otherwise hydrogen-saturated 2×1 silicon (001) surface, band of the symmetric Ge-Si stretch of Si bonded to two Cl and two Ge (mixed with the symmetric Si-Cl stretch of Cl bonded to Si; motion of the slab's own bonds; one mode per cell) at the reacting site after the step SiCl2(g) → SiCl2* (at the two atoms of one dimer (bare Ge and bare Ge)), 2.4 nm² cell; r2SCAN+rVV10 (remark: not checked against measurements; this method's intensities are noisy on Si and Ge, and weak ones by twofold or more; the product may have lower forms; less sure, as it couples to atoms that were held); I_IR per cell (E ⊥ surface): 1.9 km/mol
α-cristobalite SiO2(101) with 4.9 single silanols per nm², band of the umbrella of CH3 bonded to O (3 modes per cell) at the reacting site after the step O-H* + Hf(OMe)4 → O-Hf(OMe)3* + MeOH, 1.6 nm² cell; r2SCAN+rVV10 (remark: not checked against measurements; the product may have lower forms); I_IR per cell (E ⊥ surface): 1.2 km/mol